LAK on r2SCAN geometries gives an O atom (neighbours Ga at 1.90 Å (which has 4 O), In at 2.10 Å (4 O), In at 2.11 Å (4 O); 2.5 Å from the defect) at an O vacancy holding one H (charge +1; as H on metal; the missing O was bonded to 2 In and 1 Ga; nearest metals Ga at 1.9 Å, In at 2.1 Å, In at 2.5 Å, Ga at 3.3 Å and In at 3.7 Å) in amorphous InGaZnO4 of low density (4.75 g/cm³) (remark: such values missed their lab check; a learned potential made the glass) a quadrupole coupling C_Q of ¹⁷O of 5.40 MHz and a field-gradient asymmetry η of 0.23.